First-principles data

1. step in which adsorbed Pt(CH3)2 and adsorbed O react to give adsorbed Pt(CH2)(CH3) and adsorbed OH on Pt(111): RPBE//rev-vdW-DF2 barrier height from the separately adsorbed reactants 1.30 eV
2. amorphous InGaZnO4 (cooled at 270 K/ps), H atom (neighbours Zn at 1.83 Å (which has 5 O), Ga at 2.04 Å (4 O); nearest O at 2.30 and 2.33 Å) with the most spin in its sphere at interstitial H (charge 0; as H on metal; nearest metals Zn at 1.8 Å, Ga at 2.0 Å, Zn at 2.7 Å, In at 3.1 Å and Ga at 3.1 Å): HSE06 on r²SCAN geometries (remark: a learned potential made the glass; the structure isn't a minimum in HSE06; this form is never the stable one in HSE06) s-orbital spin population in the atom's PAW sphere 0.282 electrons
3. solid Co(C5Me5)(cod), molecular crystal, space group P21/c, 4 formula units per primitive cell: rev-vdW-DF2 mean Co-C bond length 2.050 angstrom, closest intermolecular C···H contact 2.62 angstrom, intermolecular d_min(H···H) 2.07 angstrom, intermolecular d_min(C···C) 3.40 angstrom
4. the fourth transition state in the aqueous cleavage of the Si-N bond of Si(OH)F2-NHSiH3 (a cluster model of silicon nitride) by F⁻, 3 further explicit waters, etchant at 1 mol/L, associative path; at this point: Si-N breaks: ωB97M-V/SMD//B3LYP-D4 Wiberg bond index (WBI) for the Si-N bond to the departing group 0.10, IAO atomic charge at the Si centre 1.97 e, IAO charge on the leaving N -1.00 e